With r²SCAN, we obtain for Si self-diffusion along the Σ3 (111)[1-10] symmetric tilt grain boundary in diamond-cubic Si (charge 0) (remark: not checked against measurements) a Si vacancy migration energy along [11̄0] of 0.40 eV and a Si vacancy migration energy along [112̄] of 0.40 eV.